{"formula": "Ta5N6", "sg": "#193", "case": "H at a vacancy trap on the Ta sublattice, the lowest of the inequivalent Ta sites", "xc": "PBEsol on rescaled r2SCAN geometries", "remark": "not checked against measurements; the real crystal is probably full of vacancies, unlike this ideal one; a site further from the vacancy may bind it more", "log10 of the vacancies per host atom needed to trap half of the H (100 °C)": -8.5, "log10 of the vacancies per host atom needed to trap half of the H (400 °C)": -5.2, "log10 of the vacancies per host atom needed to trap half of the H (800 °C)": -3.7}